Calculated properties

ordered InP<sub>0.75</sub>As<sub>0.25</sub>, slab cut parallel to the (11-20) plane, film thickness ~10 Å, {110}-oriented with respect to the parent cubic axes, N in place of the outermost As | HSEsol | VBM depth below vacuum 5.5 eV